First-principles data

intermetallic YScCu$_{2}$Ga$_{2}$(11$\bar{2}$0) [P$\bar{3}$m1], 8.5 Å thick film; PBEsol; D(E) averaged from about 0.2 eV below to about 0.2 eV above E$_{F}$: 0.772 states/eV per atom